DFT-PBEsol gives intermetallic ZrNbWAl9 (Fmm2, no. 42) a Debye temperature from elastic wave velocities of 578.2 K.
DFT-r2SCAN predicts that intermetallic Hf4RuAl (I422, no. 97) has an atomic volume of 19.6 Å^3/atom.
SCAN+rVV10 predicts that the yttrium hafnium nitride YHf2N3 (P-3m1, no. 164) has an E_form of -2.07 eV per atom.
rVV10 gives the zirconium titanium telluride Zr2TiTe6 (R-3, no. 148) (remark: without LO-TO splitting) a highest phonon wavenumber at q = 0 (without LO–TO splitting) of 218 cm⁻¹.
PET-MAD-S 1.6 (machine-learned potential) gives NbWVC3 (Amm2) a Hill-averaged shear modulus GH of 175.2 GPa, an aggregate Young's modulus Y (VRH) of 431.2 GPa, a Poisson's ratio (Voigt–Reuss–Hill average) of 0.231, a longitudinal sound velocity vl (polycrystalline) of 7.222 km s⁻¹, a transverse sound velocity vt of the polycrystalline aggregate of 4.271 km s⁻¹ and a Debye temperature from elastic wave velocities of 643.6 K.
DFT-r2SCAN gives the zinc aluminum oxide Zn2Al2O5 (Ima2, no. 46) a theoretical density of 4.987 g/cm^3, an average nearest-neighbor distance of 1.838 Å, a cell length a of 13.24 Å, a unit-cell parameter b of 5.046 Å, a c of 5.277 Å and a mean distance between the zinc site and the 7 closest atoms of 2.313 Å.
BEEF-vdW predicts that ScLiK2I3Br3 (Cm, no. 8) (remark: doubtful) has a directionally averaged hole effective mass (harmonic mean) of 1.443 m_e.
DFT-PBEsol predicts that Ti4WRu3 (P4/mmm) has an atomic volume of 14.5 Å^3/atom.
EAM (force field) predicts that intermetallic TiW2 (Fd-3m, no. 227) has an atomic volume of 18.2 Å^3/atom.
CAM-B3LYP+SOC predicts that Sr2Ca2Mg2P2BiSb (Cm, no. 8) has an atomic volume of 29.1 Å^3/atom.
DFT-r2SCAN predicts that intermetallic Ti2Cr (Cmcm, no. 63) (+2.4% axial strain along [010] at fixed cross-section) has a density of electronic states g(E) within roughly 0.2 eV on either side of the Fermi level of 1.381 states/eV per atom, an E_strained − E_unstrained of 5.329 meV per atom and a σ (uniaxial, tension positive) of 4.468 GPa.
DFT-r2SCAN gives intermetallic TiZn2Ga (P4/mmm, no. 123) (remark: without LO-TO splitting) a highest phonon wavenumber at q = 0 (without LO–TO splitting) of 283 cm⁻¹.
DFT-HSE06 gives Cd4MgZnSe5Te (Cm) (-3% biaxial strain in the (001) plane) a calculated Eg (direct) of 1.573 eV, an E_strained − E_unstrained of 11.20 meV per atom and an average in-plane stress (σxx + σyy)/2 (tensile > 0) of -2.134 GPa.
SevenNet-l3i5 (machine-learned potential) gives the lead tin sulfide PbSnS3 (C2/m, no. 12) (using the BaSnS3 cell parameters) (remark: without LO-TO splitting) a highest phonon wavenumber at q = 0 (without LO–TO splitting) of 323 cm⁻¹.
LAK predicts that AlAsO4 (Cmmm, no. 65) has a conduction-band effective mass of 0.33 m_e.
r2SCAN0 gives In3NaSb2Te2 (P-4m2, no. 115) a calculated Eg (direct) of 1.645 eV.